Task: estimate the HSE06 result for the (S_O + Fe_Ga) complex in beta-gallium oxide (No. 12) (charge +2, spin 5/2, on the O site with 3 Ga at a mean 1.91 Å and the Ga site with 6 O at a mean 2.00 Å, about C1 symmetry, nucleus: S with 1 O at 1.67 Å, 2 Ga at 2.25 to 2.37 Å and 1 Fe at 2.63 Å, part of the defect, 2.63 Å from the atom with the most spin) (remark: the isotropic part lacks core polarization).
Answer: principal ³³S hyperfine value (smallest in size) 10.8 MHz, principal ³³S hyperfine value (middle in size) 11.6 MHz and principal ³³S hyperfine value (largest in size) 15.4 MHz